* Zr2GeSiO8 (I-4), +3% biaxial strain in the (110) plane: rigid-ion Morse (force field) strain energy per atom 23.49 meV per atom, average in-plane stress (tensile positive) 11.53 GPa
* high quartz (silica), -0.5% uniaxial strain along [11-20]: DFT-PBEsol strain energy per atom 0.154 meV per atom, applied uniaxial stress (σ > 0 for tension) -0.612 GPa
* tetragonal platinum(II) sulfide (PtS) (P4_2/mmc, no. 131), +1.5% biaxial strain in the (001) plane: DFT (r2SCAN) strain energy per atom 4.477 meV per atom, average in-plane stress (tensile positive) 2.542 GPa
* rhombohedral Sb (R-3m), -0.5% uniaxial strain along [11-20]: MS2 strain energy per atom 0.111 meV per atom, applied uniaxial stress (σ > 0 for tension) -0.266 GPa
* trigonal CaMg2Sb2 (P-3m1, no. 164), -1.2% biaxial strain in the (10-10) plane: DFT-PBEsol strain energy per atom 2.095 meV per atom, average in-plane stress (tensile positive) -1.024 GPa
* W4Te3S5, ultrathin sheet, +0.75% biaxial strain in its plane: PET-OMat-S (machine-learned potential) strain energy per atom 1.354 meV per atom, mean in-plane stress (σxx + σyy)/2 (negative in compression) 0.856 N/m
* orthorhombic Cu2CoPtAl4 (Cmmm, no. 65), +2% biaxial strain in the (100) plane, other dimensions held: MACE-MPA-0 (machine-learned potential) (remark: doubtful: it relaxed to a cell whose proportions differ from the given one's by over 8%) strain energy per atom 9.724 meV per atom, average in-plane stress (tensile positive) 5.565 GPa
* monoclinic TiPt3Si4 (Pm, no. 6), -1.5% biaxial strain in the (001) plane: DFT-PBEsol strain energy per atom 5.462 meV per atom, average in-plane stress (tensile positive) -3.911 GPa